Calculated properties

Ge5 Se1 Sn1 Te5 (Pm, No. 6)
functional: PET-OMat-S (machine-learned potential)
remark: without LO-TO splitting
highest-frequency Γ mode without LO–TO splitting: 173 cm^-1

Cu3 Ge1 P6 Si2 (C2, No. 5)
functional: HSE06
theoretical energy band gap: 0.00 eV

BaAl4O7 (C2/c)
functional: r2SCAN
V/N: 13.8 Å3/atom

C5H5ClIN (P21/m), -0.75% uniaxial strain along [001]
functional: BLYP+D3(BJ)
theoretical energy band gap: 1.84 eV